DFT-r2SCAN gives a Ga atom (neighbours O at 1.82, 1.83 and 1.89 Å; nearest metal Ga at 2.66 Å; 4.67 Å from the defect) with the most spin in its sphere at an O vacancy holding one H (charge 0; as H on metal; the missing O was bonded to 2 Ga and 2 Zn; nearest metals Zn at 1.8 Å, Ga at 1.9 Å, Zn at 2.2 Å, Ga at 2.3 Å and Ga at 3.2 Å) in amorphous GaZnO_x (Ga/Zn = 5/1) (remark: a learned potential made the glass; this form is never the stable one in HSE06) an integrated s spin density within the atom's PAW sphere of 0.082 electrons, a p-orbital spin population in the atom's PAW sphere of 0.103 electrons and a d-projected spin population within the atomic PAW sphere of 0.017 electrons.

HISS predicts that an O vacancy filled by one H in amorphous In-Sn-Zn oxide, In:Sn:Zn atomic ratio 3:1:2 (site-averaged) (remark: a learned potential made the glass; not checked against measurements) has a reaction energy per H for filling the vacancy from H2 gas (negative = favorable), charge state 0 when empty and +1 when filled, Fermi level at the CBM of -0.47 eV and a reaction energy per H for filling the vacancy from H2 gas (negative = favorable), charge state +2 when empty and +1 when filled, Fermi level at the CBM of -0.47 eV.

HSE06 on r2SCAN+rVV10 geometries gives antipolar orthorhombic (Pbca) ZrO2 doped with 6.25 cat.% Ti (epitaxially strained to the (001) plane of the polar phase at -3% biaxial strain, in its own lowest-energy orientation, single Zr30Ti2O64 SQS) (remark: not checked against measurements) a theoretical energy band gap (counting any defect levels) of 4.70 eV.

RPBE//rev-vdW-DF2 predicts that Ta(CH3O)3(NH3)* dissociation into Ta(CH3O)3* + NH3* on the nitrogen-terminated (10-11) surface of ε-TaN (remark: this method puts whole depositions too far uphill) has a ΔE_rxn (species adsorbed separately) of -1.14 eV.